Computed values

| Compound | Symmetry | Case | Functional | Remark | Result |
|---|---|---|---|---|---|
| elementary step CH$_3$CHCH* → CH$_3$CCH* + H* at the N/Ti-terminated (100) surface of TiN | - | - | r2SCAN+rVV10//rev-vdW-DF2 | not checked against measurements | reaction energy E$_{rxn}$, non-interacting separate adsorbates 1.36 eV |
| gallium arsenide (GaAs) | F$\bar{4}$3m, cubic | Ga_As at the perfect screw dislocation, Burgers vector 1/2⟨110⟩, line along ⟨110⟩, core structure: glide set, reconstructed with a double period, one defect per 16.0 Å of line | r²SCAN | not checked against measurements | core-site defect level (0/-1) above bulk E$_v$ 0.48 eV; core-site defect level (-1/-2) above bulk E$_v$ 0.72 eV; Fermi level above the bulk VBM at which the defect in the bulk changes between charge states +1 and 0 0.05 eV; Fermi level above the bulk VBM at which the defect in the bulk changes between charge states 0 and -1 0.21 eV; Fermi level above the bulk VBM at which the defect in the bulk changes between charge states -1 and -2 0.52 eV |
| monoclinic hafnium oxide | - | Se incorporated on the O sublattice, at the O site with 3 Hf neighbors (average distance 2.08 Å), spin moment 0 μB in the +6 charge state and 1 μB in the +5 charge state, with the +5 charge state in a metastable structure | HISS | it has rearranged away from the named sites; one charge is never the lowest (negative U); an unsure charge correction | mass-weighted displacement ΔQ between charge states +6 and +5 4.12 amu^½ Å; peak atomic displacement for the +6/+5 charge-state pair 0.33 Å |
| amorphous oxide of In and Zn in the atomic ratio 5:1 | - | O atom (bonded to 2 In and 2 Zn; 2.74 Å from the defect) at an O vacancy (charge +2; the missing O was bonded to 4 In and 1 Zn; nearest metals Zn at 2.2 Å, In at 2.5 Å, In at 2.6 Å, In at 2.7 Å and In at 2.8 Å) | LAK on r2SCAN geometries | such values missed their lab check; a learned potential made the glass | C_Q(¹⁷O) -2.57 MHz |
| vitreous Zr$_2$Al$_2$O$_7$ | - | reaction Al-O + H2O → Al-OH + H-O of one molecule with one Al-O bond, for cleavage of one typical Al–O bond of length 1.82 Å, Al center bound to 5 O, departing O bound to 1 Al and 2 Zr, angles at O of 108° and 136° to the bond | rev-vdW-DF2 on r2SCAN+rVV10 geometries | barely checked against measurements; a learned potential made the glass; other bonds change too; probably about 0.2 eV too low, to judge by coupled cluster on molecules; the search is unsure in glasses with a metal; includes the molecule's move from another atom, where it may react more easily; next to no barrier is left with zero-point energy; the attacked bond doesn't fully break; a higher saddle may lie on the way | E$_{act}$ with respect to the molecule's most favorable state next to the bond 0.05 eV |
| single-atom Sc on a free-standing graphene monolayer with a C divacancy | - | - | r2SCAN+rVV10 | not checked against measurements; leaving the opening costs more | ΔE‡ for passage through the sheet, relative to the landing site 1.08 eV |
| the gas-phase reaction SnMe2F2 → SnMe2F + F | - | - | PBE0-D3(BJ) | - | BDE at 298 K 492.5 kJ mol⁻¹; ΔrS(298 K, 1 bar) 143 J/(mol K) |
| gas-phase reaction SiMe3(OCH2CF3) → SiMe3 + OCH2CF3 | - | - | ωB97M-V//PBE0-D3(BJ) | not checked against measurements | BDE at 298 K 505.2 kJ mol⁻¹; reaction Gibbs energy, Δ$_r$G, at T = 298 K and p = 1 bar 449 kJ mol⁻¹; reaction Gibbs energy, Δ$_r$G, at T = 500 K and p = 1 bar 409 kJ mol⁻¹; reaction Gibbs energy, Δ$_r$G, at T = 700 K and p = 1 bar 369 kJ mol⁻¹ |
| InGaZnO4 | P2/m | Sn on In's site next to a vacancy of In, Ga and Zn ordered in rows, charge -2, on the In site with 6 O at 2.15 to 2.21 Å and the In site with 6 O at 2.17 to 2.23 Å, atom: Sn with 6 O at 1.99 to 2.19 Å, part of the defect | PBEsol ΔSCF on r2SCAN geometries | such values missed their lab check, which had only other elements | Sn 3d core-level shift with respect to Sn_Ga in the +1 charge state -1.40 eV |
| silicon (Si) | - | Ta interstitial defect, charge 0, spin 1/2, about C3v symmetry, nucleus: Si with 4 Si at 2.35 to 2.36 Å, 6.09 Å from the atom with the most spin, mean of 6 alike | DD-PBE0 on HSE06 geometries | sensitive to the k-mesh | net spin within the atom's Voronoi cell 0.006 electrons |
| clean Ru(0001) surface after uptake of 15.9 N atoms/nm² | - | 0.76 nm^2 surface supercell | r2SCAN+rVV10 | a rebuilt layer, which a real surface needn't reach; from a provisional projection | initial-state average ICOHP of the back bonds to Ru left unbroken, for surface Ru that gains 1 added N neighbours -1.50 eV; post-modification mean ICOHP of surviving Ru-Ru back bonds at surface Ru bonded to 1 added N -1.34 eV |
| Ni on Se's site in free-standing monolayer 1T-PtSe2 | - | - | rev-vdW-DF2 | such values missed their lab check | (0/+) CTL above the VBM -0.26 eV; (0/+) CTL below the CBM 1.57 eV; absolute (+1/0) transition level (vacuum level = 0) -6.13 eV; (-/0) CTL above the VBM 1.60 eV; (-/0) CTL below the CBM -0.30 eV; absolute (0/-1) transition level (vacuum level = 0) -4.26 eV |
| the gas-phase reaction Y(OiPr)3 → Y(OH)(OiPr)2 + propene | - | - | transition-state theory on CCSD(T)//PBE0-D3(BJ) | not checked against measurements | log10(k∞/s⁻¹) at 200 °C -18.3; log10(k∞/s⁻¹) at 300 °C -12.8; log10(k∞/s⁻¹) at 400 °C -8.9 |
| nitrided SiO2 on Si(001) | - | Si dangling bond (backed by three Si, a model of the Pb1 centre) near the interface, 0.6 Å into the Si from interface 2 | r²SCAN | one site in one model; shallow levels aren't counted | stable charge state at the Si VBM 0.00 e; stable charge q with the Fermi energy at the bottom of the Si conduction band -1 e |
| loss of one H atom from adsorbed CH$_3$CH$_2$OH to the W(110) surface, leaving CH$_2$CH$_2$OH* and H* | - | - | optB88-vdW//rev-vdW-DF2 | not checked against measurements | reaction energy E$_{rxn}$, non-interacting separate adsorbates -0.48 eV |
| gaseous Ga(iPr) | - | name: isopropylgallium | CCSD(T)//ωB97X-D3(BJ) | - | IE_v 7.45 eV |
| Cl_O defect in amorphous Ga$_2$O$_3$ | - | at an O site with original Ga–O bond lengths of 1.81, 1.89 and 1.90 Å | HSE06 (relaxed in HSE06) | a learned potential made the glass; not checked against measurements; one site in one model; the ion has left its site, so it's more like an interstitial near a neutral vacancy | (-/+) CTL below the CBM 0.34 eV |
| polar orthorhombic (Pca21) HfO2 with Al on 3.12% of the cation sites and Nb on 3.12% of the cation sites | - | stress-free, one quasi-random Hf30AlNbO64 cell, uniform polarization reversal with the polar and spacer layers swapping roles | HSE06 on r2SCAN+rVV10 geometries | - | calculated energy band gap (at the transition state) 5.02 eV |
| substrate-free ZrO$_2$ film 6 cation layers thick, cut parallel to the ($\bar{1}$11) plane of the monoclinic P21/c crystal | - | clean film with 1 Sr on the Zr sublattice and 1 O vacancy per cell (A = 44 Å²), Sr in the cation layer nearest the vacuum | one-shot HSE06 on r2SCAN+rVV10 orbitals and geometries | the same calculation in r2SCAN+rVV10 missed its lab check | segregation energy from the film's middle (negative if favorable) -2.390 eV per Sr |
| one H2S molecule on free-standing pristine hexagonal bilayer SiO2 | - | at the transition state for passing through | r2SCAN+rVV10 | - | perpendicular distance d of the centre of mass from the sheet's central plane 2.18 Å; angle between the line from the molecule's S to the mean of its H and the normal that points away from the sheet 99 degrees; charge carried by the molecule according to Bader partitioning 0.04 e; minimum distance between H of the molecule and O of the sheet 2.07 Å; minimum distance between H of the molecule and Si of the sheet 2.62 Å; minimum distance between S of the molecule and Si of the sheet 3.03 Å |
| 4H-silicon carbide | - | Zn incorporated on the Si sublattice, 4H host, defect with net charge -2 on the hexagonal silicon lattice site | GGA-PBEsol | from a small supercell, whose images affect the defect strongly | Zn self-force constant along the softest principal axis 12.4 eV/Å²; intermediate principal on-site spring constant k$_{mid}$ of zinc 13.0 eV/Å²; Zn self-force constant along the stiffest principal axis 13.0 eV/Å² |
| elementary step AlClI$_2$* → AlI$_2$* + Cl* at the Al/Rh-terminated (110) surface of RhAl | - | - | harmonic transition-state theory on rev-vdW-DF2 | this method missed its lab check on barriers; a pose with a barely broken bond is lower; the saddle has no imaginary mode on a rigid slab | lg(k$_{fwd}$/s⁻¹) at 200 °C 10.8; lg(k$_{fwd}$/s⁻¹) at 300 °C 11.1; lg(k$_{fwd}$/s⁻¹) at 400 °C 11.2; log₁₀(k_−1/s⁻¹), reverse step, per site with θ = 1 for each reacting adsorbate, T = 300 °C 11.6 |
| CH3CHC adsorbed on Mo(321) | - | - | rev-vdW-DF2 | this method missed its lab check | formation energy relative to CH$_4$(g) and H$_2$(g) 1.56 eV |
| bare C54 TiSi$_2$(001) surface | - | reaction HfCpCl3 → HfCl3* + C5H5* (HfCpCl3 = trichloro(cyclopentadienyl)hafnium), 1.57 nm² supercell, gas pressure 10 Pa | transition-state theory on r2SCAN+rVV10 | this method missed its lab check on sticking probabilities; a higher saddle may lie on the way; includes a rearrangement of the surface; other bonds change too; the product can fall back, so it assumes a further step that takes 1 s; the slab has a lower form; with estimated vibrations | log10 of the net rate per site in s⁻¹ at 150 °C, ignoring competing reactions 0.7; log10 of the net rate per site in s⁻¹ at 250 °C, ignoring competing reactions 0.7; log10 of the net rate per site in s⁻¹ at 350 °C, ignoring competing reactions 0.6; log10 of the net rate per site in s⁻¹ at 450 °C, ignoring competing reactions 0.6 |
| gas-phase reaction Ru(C2H5)Cp(CO)2 + cyclo[NHSiH2NHSiH2] → Ru(NHSiH2NHSiH2CH2CH3)Cp(CO)2 | - | second reactant: a molecular model of a silazane ring of two Si; surface modeled: silicon nitride | PW6B95-D3(BJ)//ωB97X-D3(BJ) | not checked against measurements; a structure keeps a stray imaginary mode | molar reaction enthalpy Δ$_r$H at T = 298 K -19.7 kJ mol⁻¹ |
| wurtzite AlN with Mg on 4.17% of the cation sites and V on 2.08% of the cation sites | - | stress-free, one quasi-random Al45Mg2VN48 cell | r2SCAN+rVV10 | the same calculation in HSE06 missed its lab check | calculated energy band gap (counting any defect levels) 1.82 eV |
| loss of one F atom from adsorbed CF$_4$ to the Ir(211) surface, leaving CF$_3$* and F* | - | - | RPBE//rev-vdW-DF2 | not checked against measurements | reaction energy E$_{rxn}$, non-interacting separate adsorbates -0.61 eV |
| amorphous Na2Si2O5 | - | reaction Si-O + H2O → Si-OH + H-O of one molecule with one Si-O bond, at one 1.67 Å bond picked for a low product, with the attacked Si bonded to 4 O, and the leaving O to 2 Si and 1 Na at angles of 92° and 150° to the bond | r2SCAN+rVV10 | barely checked against measurements; a learned potential made the glass; other bonds change too; probably about 0.2 eV too low, to judge by coupled cluster on molecules; the search is unsure in glasses with a metal; includes the molecule's move from another atom, where it may react more easily | E$_{act}$ with respect to the molecule's most favorable state next to the bond 0.83 eV |
| bare Cu(111) slab | - | RuO4 adsorbed on a full inhibitor layer of ethanethiol (bound by EtSH → C2H5S* + ½ H2; 6.1 per nm²), 1.48 nm² supercell, gas pressure 10 Pa | transition-state theory on rev-vdW-DF2//r2SCAN+rVV10 | not checked against measurements; each molecule is taken to wait as the bound ion; the adsorbed precursor is ionized, so this holds only at about one per cell; with estimated vibrations | log10(θ) at adsorption-desorption equilibrium for the intact molecule, 250 °C, reactions ignored -4.0 |
| oxygen interstitial (O_i) in amorphous In-Zn oxide with In:Zn = 2:1 | - | at a site where it rests at charge 0 as a peroxide ion, with O bonded to In at 2.18 Å, In at 2.28 Å, In at 2.38 Å, In at 2.59 Å, and O bonded to In at 2.23 Å, In at 2.33 Å, In at 2.49 Å | HSE | a learned potential made the glass; not checked against measurements, and a related check on crystals missed; the RPA puts such levels lower in energy; one site in one model | (2-/0) CTL below the CBM 0.66 eV |
| free pair of neutral zirconium and ruthenium atoms | - | most stable electronic state found, E = 0 for the dissociated atoms | scalar-relativistic MP2 | not checked against measurements; far from CCSD(T), as second order isn't enough | interaction energy at a separation of 1.8 Å -8.758 eV; interaction energy at a separation of 2 Å -9.536 eV |
| the reaction CH* → C* + H* on Si-terminated NiSi2(111) | - | - | optB88-vdW//rev-vdW-DF2 | not checked against measurements | reaction energy E$_{rxn}$, non-interacting separate adsorbates 0.96 eV |